First-principles data

Q: What does DFT (r2SCAN) give for a neutral aluminum monovacancy (V<sub>Al</sub>) in Ti<sub>6</sub>PdAl<sub>3</sub> (P2<sub>1</sub>/m) (2e site (0.6, 0.25, 0.74), under Al-rich conditions)?
A: The unrelaxed formation energy is 2.89 eV and the change of net moment is 1.1 μB.

Q: What does DFT (r2SCAN) give for a neutral lanthanum monovacancy (V<sub>La</sub>) in orthorhombic lanthanum disulphide (La-rich)?
A: The unrelaxed formation energy is 9.39 eV.